Computed values

Cl at a Σ = 5 (001) twist boundary in fcc Cu (A = 0.64 nm² per solute) was studied in r²SCAN (remark: this method missed its lab check), where its segregation energy at the most stable site, relative to a substitutional site in bulk Cu (negative = favorable segregation) equals -0.90 eV.